Calculated properties

MgZrN2 (I41/amd), neutral N vacancy, N-rich by PBEsol -> E_f 2.27 eV
FrAc2SbTe2 (P6_3/mmc) by r²SCAN+D4 -> bulk modulus K 32 GPa
MgBe7Si8P16 (P-4), (101) surface by r2SCAN (remark: may be polar) -> specific surface energy 1.43 J/m^2
SrPd (Fm-3m), no spin by r2SCAN -> heat of formation -0.42 eV per atom
Hf6Pb3C4 (P-6m2), (0001) slab by r2SCAN -> work function 4.81 eV
K6Sc7Zr14O14N14 (R3) by r2SCAN -> bulk modulus K 148 GPa
Ho2Co2Al (Immm) by r2SCAN (remark: 4f levels left out) -> computed energy band gap 0.00 eV
CaB2C2 (P4/mbm), (001) surface, slab: large by RPBE -> H adsorption energy (RPBE) -0.07 eV
Co21Al2B6 (Fm-3m) by r2SCAN -> rigidity modulus 93 GPa, modulus of elasticity 245 GPa
ThCo (Cmcm) by r2SCAN -> rigidity modulus 22.5 GPa, modulus of elasticity 63 GPa
tetragonal potassium niobate by r2SCAN -> magnetic moment per atom 0.00 μB per atom
HgGaS2Cl (Pca2_1) by HSE06 -> computed direct gap Eg^dir 2.79 eV
YZr2CN2 (P4/nmm) by r2SCAN -> heat of formation -1.61 eV per atom
BiGa2AsO6 (R3) by r2SCAN -> theoretical density 6.05 g/cm3, signed distance to the hull of all other phases (positive above) 56 meV atom⁻¹, E_coh 4.45 eV per atom
Y6Pt7Ag (R-3), (11-20) slab by r2SCAN -> specific surface energy 1.19 J/m^2
Cs2NaCaH5 (I4mm), (101) surface by r²SCAN+rVV10 (remark: perhaps lowered by a distortion) -> specific surface energy 0.39 J/m^2
Na6LaSb3 (R-3m) by r2SCAN -> magnetic moment per atom 0.00 μB per atom
LiAl2VN4 (I-42m), C atom occupying a N lattice site by r2SCAN -> RT width of the acceptor PL band 0.51 eV
neodymium aluminate perovskite (R-3c), element: O, temperature: 1200, vacancies: 1 by PET-OMat corrected by r²SCAN+U, by classical dynamics -> log10 O self-diffusivity (or upper limit) in MD simulations with a DFT-corrected force field at T = 1200 K and 1% O-site vacancy concentration -7.23 cm²/s, log σ_ion (or upper bound) for O from DFT-corrected MLIP MD at T = 1200 K and 1% O-site vacancy concentration -1.65 S/cm, activation energy for O diffusion with 1% O vacancies from MD with a DFT-corrected potential 0.73 eV
Fe4SiSb2 (I4/mcm) by r²SCAN, with faces that a learned potential relaxed and DFT didn't -> 5 nm particle formation energy from slabs optimized with a machine learning potential rather than DFT 0.229 eV per atom
InHf2SbS6 (P-31m) by r2SCAN -> heat of formation -1.19 eV per atom
Ni2Te3O8 (C2/c), neutral vacant O site by r²SCAN+U -> ΔM_tot per vacancy 0.00 μB
BaSc3Os2Ge (P4/nmm) by r2SCAN -> volume 21.9 Å^3/atom
Pd2PtAl6 (Immm) by PBEsol -> theoretical density 6.17 g/cm3, signed distance to the hull of all other phases (positive above) 51 meV atom⁻¹, density of states at the Fermi level 0.38 per eV per atom
GeSb4Se7 (P-3m1) by optB86b-vdW -> theoretical density 5.85 g/cm3, signed distance to the hull of all other phases (positive above) -4 meV atom⁻¹
Ba2In2Si3O10S (Pca2_1) by r2SCAN -> rigidity modulus 45 GPa, modulus of elasticity 115 GPa
Ga4Zr3O12 (C2/m) by HSE06 -> computed energy band gap 4.97 eV
CuCd2GaS4 (I-42m), In atom occupying a Cd lattice site by the study of a defect (r²SCAN, against HSE06's band edges) -> defect formation energy at mid-gap under the most favorable growth conditions -0.14 eV
LiLa2FeO6 (R-3) by r²SCAN+rVV10 -> max. atomic moment 2.35 μB, magnetization 0.00 T, lowest energy among non-FM spin configurations, referenced to FM -13 meV per magnetic atom
molybdenum trioxide (R3c) by r²SCAN+U -> rigidity modulus 28 GPa, modulus of elasticity 67 GPa
chalcopyrite magnesium germanium phosphide by r²SCAN+rVV10 -> volume 21.9 Å^3/atom
OsSbS (Fdd2), elements: metals by r²SCAN+rVV10 -> formation energy of the most stable exchange antisite pair 5.62 eV